compound, symmetry, system, functional, remark, result
In5Ga3N8, Pm, "neutral In vacancy (site 2 of 5), 32-atom cell", GGA-PBEsol, "doubtful: the moment doesn't fit the electron count, so bands are partly filled on this k-mesh", net spin moment of the cell 2.895 μB; largest spin moment on one atom 0.579 μB
Hf3ZrN, Pm-3m, "neutral Hf vacancy, 35-atom cell, from the pure elements", SevenNet-0 (machine-learned potential), -, formation energy 2.96 eV
HfNbIn, I4mm, -, OFR2, -, density of states within about 0.2 eV of the Fermi level 1.071 states/eV per atom; mean Fermi velocity 2.309 10⁵ m/s
MgZrN₂, I4₁/amd, "(1 0 1)-oriented surface, 8.0-Å-thick slab", GGA-PBEsol, -, ionization energy 4.36 eV
TaWC₂, P6̄m2, "(112̄0)-oriented surface, 5.9-Å-thick slab", r²SCAN, -, density of states within about 0.2 eV of the Fermi level 0.604 states/eV per atom
VPd₂NiGe₂, P2₁/m, "(1 0 0)-oriented surface, 12.4-Å-thick slab", HSE, -, work function 4.66 eV
LiBeAs, P6₃mc, "neutral Be on the Li site, supercell size: 72 atoms, reference: pure elements", r²SCAN, -, formation energy 3.14 eV
Hf₂Ti₂C₃N, R3̄m, -, r²SCAN, -, volume 11.2 Å³ per atom
W₈Ge₂GaSi₁₃, I4mm, closely spaced impurity pair, GGA-PBEsol, -, density of states within about 0.4 eV of the Fermi level 0.204 states/eV per atom
BaH₂O₇Br₂, C2/c, "neutral Ar interstitial, supercell size: 24 atoms, reference: pure elements", r²SCAN, -, formation energy 1.01 eV
Ba₂NiF₆, -, "slab model of the (0001) surface, ~9 Å thick, indexed on the ordered crystal's axes", HISS, -, calculated band gap 6.98 eV
ScAuAl, P6̄2c, "Ag incorporated on the Au sublattice (next to 6 Al and 3 Sc), 1 out of 12", HSE, "doubtful: the cells may differ in a second way, such as a distortion that only some of them made, so their differences needn't come from the stated change", density of states within about 0.4 eV of the Fermi level 0.213 states/eV per atom
CuZnOS, P3m1, -, GGA-PBEsol, -, lowest optical phonon at the zone centre (negative if imaginary) 71.04 cm⁻¹
TaNbC₂, R3m, -, PET-OMat-S (machine-learned potential), -, shear modulus (Hill average) 167.3 GPa; Young's modulus (Hill average) 423.3 GPa; elastic constant C11 512.2 GPa; elastic constant C12 176.8 GPa; elastic constant C13 212.3 GPa; elastic constant C33 475.8 GPa
NiCu₃, C2/m, -, r²SCAN, -, lattice constant a 5.048 Å; lattice constant b 5.048 Å; lattice constant c 7.425 Å
Si₂C, Cm, -, DFT-LDA, -, density of states within about 0.4 eV of the Fermi level 0.121 states/eV per atom